DFT results

Within HSE06 hybrid DFT, a (0 1 0)-oriented Sr3Ga4 surface (Immm) (t_film = 7.1 Å) is found to have a work function Φ of 3.15 eV.

Within HISS, a (11-20)-oriented La2CoSi surface (R3m) (t_film = 8.1 Å) is found to have a calculated bandgap of 0.00 eV.

a (1 0 1)-oriented ZrCr2Al4 surface (I4/mmm) (t_film = 11.8 Å) was studied in DFT-LDA, where its calculated bandgap equals 0.00 eV.

Mn2CoAl (P4mm) was studied in r2SCAN meta-GGA, where its volume per atom equals 12.9 Å³ per atom.

Within DFT (PBEsol), gold at the lead position (site 7 of 7) in Pb7S4Se3 (Cm) (1-in-21 replacement) is found to have a substitution energy of 2.10 eV.

Within LAK, SrFe2OS2 (Pmmn) (remark: not the ground state; doubtful: it includes the strain energy of another functional's geometry) is found to have a ΔHf of -1.56 eV/atom.

A neutral cadmium monovacancy in hexagonal LiCdBO3 (supercell size: 36 atoms, reference: pure elements) was studied in r²SCAN+rVV10 (remark: doubtful: it includes the strain energy of another functional's geometry), where its formation energy E_f equals 5.43 eV.

Within DFT-LDA, a neutral Sn-on-S antisite (next to 1 Sn and 2 Zr) in SnZr2MoS8 (C2/m) (24-atom cell, from the pure elements) (remark: doubtful: it includes the strain energy of another functional's geometry) is found to have a formation energy E_f of 1.00 eV.

LuCuO3 (R-3c) was studied in SCAN, where its density of states within about 0.4 eV of the Fermi energy equals 0.254 states/eV per atom.

A neutral titanium monovacancy in CuTiZrS4 (Imma) (28-atom supercell) was studied in DFT (PBEsol), where its density of states within about 0.4 eV of the Fermi energy equals 0.238 states/eV per atom.

Carbon at the boron position in chalcopyrite CuBS2 (1-in-10 replacement) was studied in DFT (PBEsol), where its total spin moment ms of the cell equals 1 μB and its maximum atom-resolved spin moment equals 0.189 μB.

Arsenic at the tellurium position (site 2 of 2) in ordered BaSe0.25Te0.75 (Pmmm) (1-in-12 replacement) was studied in TM (remark: doubtful: it includes the strain energy of another functional's geometry), where its substitution energy equals 2.42 eV.

a (0 1 0)-oriented Cd3O2S surface (Cc) (t_film = 17.0 Å) was studied in AM05, where its electron affinity (EA) equals 5.16 eV.

Within r2SCAN meta-GGA, a (0 0 1)-oriented VCr2Pt8 surface (Immm) (t_film = 11.5 Å) is found to have a density of states within about 0.2 eV of the Fermi energy of 0.731 states/eV per atom, a spin polarization near the Fermi level of 41.64 % and a maximum atom-resolved spin moment of 3.388 μB.

Within HSE06+D3, neutral antisite indium on the gallium sublattice (site 1 of 4) in ordered In0.125Ga0.5Al0.375Se (P3m1) (64-atom supercell) is found to have an average outward displacement of the defect's nearest neighbors of 0.127 Å and a largest host-atom relaxation distance of 0.174 Å.

The (11-20) surface of NaBeP (P-6m2) (14.6 Å film) was studied in SCAN, where its ionization energy equals 4.14 eV.